First-principles data

TASK run on Na2Li2HfO4 (space group C2/m) finished: calculated band gap = 5.50 eV
GGA-PBEsol run on Heusler TiCu2Al, uniaxial strain ε = +3% along [110] finished: calculated band gap = 0.00 eV
AM05 run on B4P2AsSb (space group Amm2, orthorhombic), P = 2.5 GPa finished: calculated band gap = 0.50 eV
HSE run on MgCu2GeTe3Se (space group Cm) finished: calculated band gap = 1.01 eV
r²SCAN+SOC run on KRbLaSbSe4 (space group P2/m, monoclinic) finished: calculated band gap = 1.49 eV
DFT-LDA run on SrSc2O4 (strontium scandate) (space group Fd-3m, cubic) finished: calculated band gap = 3.45 eV
HSE06+D3(BJ) run on Se (space group Cmcm) finished: calculated band gap = 1.21 eV [experiment: Se (hexagonal, P3121): band gap 1.77 eV]
HSE run on HfAs2 (hafnium diarsenide) (space group P4/nmm, tetragonal) finished: calculated band gap = 0.00 eV
M06-SX run on Na2SnAs2 (space group P-3m1, trigonal) finished: calculated band gap = 0.00 eV
PBEsol+D3(BJ) run on MgZn2CdTe4 (space group Pm, monoclinic) finished: calculated band gap = 1.13 eV
HSE run on BaPdIn (space group P-6m2, hexagonal) finished: calculated band gap = 0.00 eV
BLYP run on Sc2InGaN4 (space group Cmmm, orthorhombic), +3.6% equibiaxial strain in (100), other strain components zero finished: calculated band gap = 0.00 eV
HSE run on TaMo8 (space group I4/mmm, tetragonal), +1.5% [001]/[100] shear strain finished: calculated band gap = 0.00 eV
r²SCAN+rVV10+SOC run on IrRhPt10 (space group I4/mmm, tetragonal), -1.5% (001) biaxial strain finished: calculated band gap = 0.00 eV
HSE12s+SOC run on BaCaAu2 (space group P4/mmm, tetragonal) finished: calculated band gap = 0.00 eV
HSE run on Hf2AlSi2 (space group Immm, orthorhombic), +0.8% (010) biaxial strain finished: calculated band gap = 0.00 eV
DFT-LDA run on Ge3SnO8 (space group P2/m, monoclinic) finished: calculated band gap = 1.45 eV
r²SCAN run on CsKZrF6 (space group P312) finished: calculated band gap = 7.67 eV
GGA-PBEsol run on HfPdGe2 (space group P4/mmm) finished: calculated band gap = 0.00 eV
GGA-PBEsol run on Sr2NF (strontium nitride fluoride) (space group R-3m, rhombohedral), using the Ba2NF cell parameters finished: calculated band gap = 1.09 eV
r²SCAN+rVV10 run on NiAu3 (space group I4/mmm) finished: calculated band gap = 0.00 eV
r²SCAN run on V2Al (space group Cmcm, orthorhombic), +2% (010) biaxial strain finished: calculated band gap = 0.00 eV
GGA-PBEsol run on BeMn3S4 (space group Cm, monoclinic) finished: calculated band gap = 0.88 eV
DFT-LDA run on HgGeF6 (space group R-3) finished: calculated band gap = 2.58 eV